[HSE12+SOC] Lu2BiO2 (lutetium bismuth oxide), (101)-cut slab, thickness ≈ 7 Å, indices referred to the ordered cell, Sc substituted for the outermost Lu: calculated E_gap = 0.0 eV
[r2SCAN+D3(BJ)] K3TaSeTe3 (space group R3m, no. 160), Sb_Te center, 1-in-12 replacement: calculated largest E_g near the Fermi energy = 0.944 eV, calculated energy of the lowest unoccupied state relative to the highest occupied state = 0.346 eV
[LDA] Hf3RuPd2 intermetallic (space group P4/mmm, no. 123), (110) facet, film thickness 4.5 Å (remark: doubtful: it includes the strain energy of another functional's geometry): E_surf = 2.0 J/m^2
[AM05] Sc2Ni2Si (scandium nickel silicide) (space group C2/c, no. 15), (010) facet, film thickness 7.5 Å: electron work function = 3.0 eV
[EAM (force field)] MgPt4Ni4 intermetallic (space group I4/mmm, no. 139): G_VRH = 50.80 GPa, Young's modulus E in the Hill approximation = 139.3 GPa, C11 = 257.2 GPa, C12 = 131.5 GPa, C13 = 164.3 GPa, C33 = 192.7 GPa
[optB88-vdW] Hf2Zr2NbS10 (hafnium zirconium niobium sulfide) (space group P3m1, no. 156): density of states within about 0.4 eV of the Fermi energy = 0.217 states/eV per atom
[MS1] MgAu8Ga2 intermetallic (space group P-1, no. 2), neutral v_Ga center, 33-atom host supercell, chemical potentials taken from the elemental phases (remark: doubtful: it includes the strain energy of another functional's geometry): formation enthalpy = 0.9 eV
[OFR2] Sc2VC2 (scandium vanadium carbide) (space group C2/c, no. 15), (110) facet, film thickness 9.1 Å (remark: doubtful: it includes the strain energy of another functional's geometry): E_surf = 2.4 J/m^2